First-principles data

G0W0 with the Wannier-Mott model (from r2SCAN) gives Ag2HgI4 (I-4) a lowest zero-momentum exciton energy EX (G0W0/BSE) of 2.49 eV.
G0W0 with the Bethe-Salpeter equation (from r2SCAN) predicts that Cs2LiVS4 (Fddd) has a lowest zero-momentum exciton energy EX (G0W0/BSE) of 1.98 eV and a binding energy Eb of the lowest singlet exciton (G₀W₀ bands) of 1.43 eV.
G0W0 with the Bethe-Salpeter equation (from r2SCAN) predicts that TaLi2NaTe4 (P-42m) has a lowest zero-momentum exciton energy EX (G0W0/BSE) of 2.46 eV and a binding energy Eb of the lowest singlet exciton (G₀W₀ bands) of 1.16 eV.
G0W0 with the Wannier-Mott model (from r2SCAN) gives LiNaKP (F-43m) a lowest zero-momentum exciton energy EX (G0W0/BSE) of 2.88 eV.
G0W0 with the Bethe-Salpeter equation (from r2SCAN) predicts that TlCsCl2 (Fm-3m) has a lowest zero-momentum exciton energy EX (G0W0/BSE) of 5.78 eV and a theoretical binding energy of the exciton associated with the optical gap of 0.67 eV.
G0W0 with the Bethe-Salpeter equation (from r2SCAN) gives MgSrCs2H6 (Fm-3m) a lowest zero-momentum exciton energy EX (G0W0/BSE) of 5.06 eV and a theoretical binding energy of the exciton associated with the optical gap of 0.67 eV.
G0W0 with the Bethe-Salpeter equation (from r2SCAN) predicts that Al3LiK2F12 (R-3m) has a lowest zero-momentum exciton energy EX (G0W0/BSE) of 10.46 eV and a theoretical binding energy of the exciton associated with the optical gap of 1.71 eV.
G0W0 with the Bethe-Salpeter equation (from r2SCAN) predicts that KMgBr3 (Pm-3m) has a lowest zero-momentum exciton energy EX (G0W0/BSE) of 5.84 eV and a theoretical binding energy of the exciton associated with the optical gap of 0.50 eV.
G0W0 with the Bethe-Salpeter equation (from r2SCAN) gives Lu2CaO4 (Fd-3m) a lowest zero-momentum exciton energy EX (G0W0/BSE) of 5.62 eV and a theoretical binding energy of the exciton associated with the optical gap of 0.46 eV.
G0W0 with the Wannier-Mott model (from r2SCAN) predicts that AlLi3P2 (Ibam) has a lowest zero-momentum exciton energy EX (G0W0/BSE) of 2.86 eV.
G0W0 with the Bethe-Salpeter equation (from r2SCAN) gives Be2RbPS (I4mm) a lowest zero-momentum exciton energy EX (G0W0/BSE) of 3.24 eV and a theoretical binding energy of the exciton associated with the optical gap of 0.24 eV.
G0W0 with the Wannier-Mott model (from r2SCAN) gives ZnNH (Pmn2_1) a lowest zero-momentum exciton energy EX (G0W0/BSE) of 2.11 eV.
G0W0 with the Bethe-Salpeter equation (from r2SCAN) gives BaB4O7 (Pmn2_1) a lowest zero-momentum exciton energy EX (G0W0/BSE) of 9.42 eV and a theoretical binding energy of the exciton associated with the optical gap of 1.11 eV.
G0W0 with the Bethe-Salpeter equation (from r2SCAN) predicts that LuOF (R-3m) has a lowest zero-momentum exciton energy EX (G0W0/BSE) of 6.42 eV.
G0W0 with the Bethe-Salpeter equation (from r2SCAN) predicts that Ba3BO3P (R3m) has a lowest zero-momentum exciton energy EX (G0W0/BSE) of 2.19 eV and a theoretical binding energy of the exciton associated with the optical gap of 0.64 eV.
G0W0 with the Wannier-Mott model (from r2SCAN) predicts that Sn2Bi2Se2S3 (P-3m1) has a lowest zero-momentum exciton energy EX (G0W0/BSE) of 0.62 eV.